DFT results

Calculations on InAsTe3 [P21/m] with Boltzmann equation in r²SCAN+rVV10 yield a fractional contribution of intermode tunnelling to κ$_{ph}$ at T = 300 K from the phonon Boltzmann equation in r2SCAN of 18.00 % and a mode-averaged phonon linewidth normalized by frequency at 300 K in r2SCAN with van der Waals corrections of 4.9 %. Calculations on CuMg2V2O8 [P21/c] with Boltzmann equation in r²SCAN+U (remark: without scattering by spins) yield a ratio of the largest to the smallest principal lattice thermal conductivity at 300 K in r2SCAN with a Hubbard U correction of 1.32, a lattice thermal conductivity along the least conductive direction at 300 K (r2SCAN+U) of 5.45 W/mK and a Tr(κ$_{ph}$)/3 at 300 K from the phonon Boltzmann equation at the r2SCAN+U level of 6.58 W/mK. Calculations on tetragonal Ta$_{4}$W$_{3}$ [I4/mmm, no. 139] with r2SCAN yield a G of 76 GPa and an elastic modulus (E) of 206 GPa. With r²SCAN+rVV10, we obtain for V7Ge [Im-3m] a computed bandgap of 0.00 eV. With harmonic phonons in HSE06 (as a correction to r²SCAN's), we obtain for calcite-type GaBO3 [R-3c] a HSE06 mean phonon frequency ⟨ω⟩ of 565 cm^-1, a zero-point vibrational energy calculated with HSE06 of 105.1 meV per atom, a HSE06 frequency of the lowest cell-doubling zone-boundary mode (imaginary modes shown as negative) of 143 cm^-1, a HSE06 maximum phonon frequency ω$_{max}$ of 1439 cm^-1, a 1D u$_{rms}$ (O, 0 K, HSE06) of 0.0497 Å and a HSE06-calculated mean force constant of the oxygen sublattice of 373 N/m. With r2SCAN, we obtain for tetragonal Sr$_{4}$BiAsO [I4mm, no. 107] a net spin moment of 0.00 μ_B/atom. With r²SCAN+rVV10, we obtain for tetragonal Y$_{5}$InTe$_{4}$ [I4/m, no. 87] a volume of 29.2 Å³ per atom. With r2SCAN, we obtain for calcite-type chromium borate a largest atom-resolved magnetic moment of 2.44 μ_B, a saturation magnetization of 0.00 T and a lowest energy among non-FM spin configurations, referenced to FM of -3 meV per magnetic atom.